{"formula": "a-GaZnO (Ga:Zn = 1:5)", "case": "Zn atom (bonded to 4 O; 2.92 Å from the defect) at an O vacancy (charge 0; the missing O was bonded to 4 Zn; nearest metals Zn at 1.5 Å, Zn at 1.7 Å, Zn at 2.4 Å, Zn at 2.9 Å and Zn at 3.0 Å)", "xc": "LAK on r2SCAN geometries", "remark": "such values missed their lab check; a learned potential made the glass; includes a lasting rearrangement of the glass; the sign means little, as η is near 1", "C_Q(⁶⁷Zn) [MHz]": 44.6}
{"formula": "C (carbon)", "sg": "No. 227", "case": "interstitial boron atom at a 90° Shockley partial dislocation, Burgers vector 1/6⟨112⟩, line along ⟨110⟩, glide plane (111), core structure: glide set, with the double-period reconstruction, one defect per 10.1 Å of line", "xc": "DFT (r2SCAN)", "remark": "this method missed its lab check in Si", "dislocation binding energy with the Fermi level at the middle of the band gap, positive if attractive, defect charge -1 in the bulk and 0 at the dislocation core [eV]": 7.00, "segregation energy to the dislocation for charge state +1, sign chosen so that positive means attraction [eV]": 7.12, "segregation energy to the dislocation for charge state 0, sign chosen so that positive means attraction [eV]": 7.25, "segregation energy to the dislocation for charge state -1, sign chosen so that positive means attraction [eV]": 6.29}